DFT results

Calculations on CsRbNa2Cd2O4 [#5] with DD-r2SCANH yield a theoretical VBM–CBM gap of 3.71 eV.
Calculations on a nanosheet of In5Ga3Te4Se4 [#8] (2-layer) with mBEEF (remark: doubtful) yield a conduction band minimum below the vacuum level of 4.43 eV.
Calculations on ordered Cd0.8Zn0.2Se [#160] with DFT-r2SCAN yield a ΔEf of -0.76 eV atom⁻¹.
Calculations on MoAl5 [#167] with DFT-HSE06 yield a density of electronic states g(E) within roughly 0.4 eV on either side of the Fermi level of 0.207 states/eV per atom.
With TASK, we obtain for SeS3 [#1] (remark: doubtful) an electron band mass of 1.20 m0.
With r2SCAN+D3(BJ)-ATM, we obtain for barium on the potassium site (10-fold site) in K3PdH5 [#127] (1 in every 12 substituted) a theoretical max. energy gap near EF of 2.997 eV and a theoretical HOMO-LUMO energy gap ΔEHL of 0.000 eV.
Calculations on Y2Fe3RuAs2P2 [#5] with MACE-MPA-0 (machine-learned potential) yield a ΔEf of -0.83 eV atom⁻¹.
Calculations on Cr2TaNbC4 [R-3m] with r2SCAN+rVV10 (remark: doubtful: it includes the strain energy of another functional's geometry) yield a ΔEf of -0.34 eV atom⁻¹.
With PBEsol0+SOC, we obtain for RbTlIn2I4 [P2/m] an isotropic shear modulus μ (Hill approximation) of 6.17 GPa, an E_Hill of 16.39 GPa, a Hill-averaged Poisson ratio of 0.328, a polycrystalline longitudinal sound velocity of 2.195 km s⁻¹, a S-wave velocity of the polycrystalline material of 1.111 km s⁻¹ and a θD^el of 106.2 K.
With DFT-r2SCAN, we obtain for iron on the zinc site in Ba2CoZnN [#123] (1 in every 6 substituted) (remark: doubtful) a unit cell dimension a of 5.818 angstrom, a cell length c of 3.582 angstrom, a doped-site bond distance d_avg, averaged over the 10 nearest neighbours of 3.434 angstrom and a relative change in volume per atom of 2.472 %.
Calculations on a nanosheet of PH4Br [#129] (3-layer) with HSE06+D3 yield a cleavage energy of 0.84 J/m^2.
Calculations on a (11-20)-oriented surface of ZrNbCGe [#164] (8.1 Å thick layer) with DFT-HSE06 yield a work function Φ of 3.53 eV.
With DFT-HSE06, we obtain for Cu2ZnSiSe4 [#1] a volume of 21.5 Å3/atom.
With DFT-r2SCAN, we obtain for Ag3PtAlGa [#6] an avg. distance from Ag to its 12 NNs of 2.898 angstrom and an avg. distance from Pt to its 12 NNs of 2.814 angstrom.
Calculations on a nanosheet of Sn3PtS8 [#166] (1-layer-thick film) with TM (remark: doubtful: it includes the strain energy of another functional's geometry) yield a ΔEf of -0.51 eV atom⁻¹.
Calculations on Nb6InS8 [#143] with DFT-PBEsol yield a ΔEf of -1.17 eV atom⁻¹.
Calculations on palladium on the platinum site in Pt2B [#194] (1 in every 16 substituted) with vdW-DF-cx (remark: doubtful: it includes the strain energy of another functional's geometry) yield a substitution energy of -0.10 eV.
With DFT-r2SCAN, we obtain for a (100)-oriented surface of Hg2SnSiAs4 [#82] (9.0 Å thick layer) a conduction band minimum below the vacuum level of 4.29 eV.
Calculations on ordered Al2Te1.5S1.5 [#8] with evGW0@r2SCAN yield a theoretical VBM–CBM gap of 3.88 eV.
With DFT-HSE06, we obtain for Ta5VNi2 [P-4m2] (remark: doubtful: it includes the strain energy of another functional's geometry) a ΔEf of -0.03 eV atom⁻¹.
Calculations on the (001) surface of In2GaSb3 [C2/m] (16.8 Å film) with DFT-HSE06 yield a work function Φ of 4.44 eV.
Calculations on a (11-20)-oriented surface of MgPbF6 [#148] (8.0 Å thick layer) with r2SCAN+SOC yield a theoretical lowest direct bandgap of 3.272 eV.
With DFT-r2SCAN, we obtain for HfTiW2O8 [#8] a theoretical VBM–CBM gap of 0.00 eV.
Calculations on Ni5Cu2 [C2/m] with PET-OMat-S (machine-learned potential) yield a θD^el of 446.4 K.
Calculations on a nanosheet of Hf3ZrS2Se6 [#6] (1-layer-thick film) with mTASK yield an ionization potential (IP) of 6.08 eV.
Calculations on TlNbOF4 [C2] with DD-RSH-CAM yield a theoretical max. energy gap near EF of 6.776 eV and a theoretical HOMO-LUMO energy gap ΔEHL of 6.776 eV.
Calculations on a (11-20)-oriented surface of HfTi2MoN4 [#164] (5.9 Å thick layer) with DFT-PBEsol (remark: doubtful: the cells may differ in a second way, such as a distortion that only some of them made, so their differences needn't come from the stated change) yield a surface energy of 2.27 J/m^2.
Calculations on Hf3Zn2 [#123] with DFT-HSE06 (remark: doubtful: it includes the strain energy of another functional's geometry) yield a ΔEf of -0.14 eV atom⁻¹.
Calculations on In7As3Sb4 [#12] with DFT-r2SCAN yield a density of electronic states g(E) within roughly 0.4 eV on either side of the Fermi level of 0.485 states/eV per atom.
Calculations on WTi2O6 [#162] with DFT-HSE06 yield a theoretical VBM–CBM gap of 0.00 eV.
Calculations on WMo2Al8 [#12] with DFT-PBEsol yield a ΔEf of -0.27 eV atom⁻¹.
Calculations on a (100)-oriented surface of Ag2SnS2Se [#36] (6.1 Å thick layer) with HISS+SOC yield a theoretical VBM–CBM gap of 3.08 eV.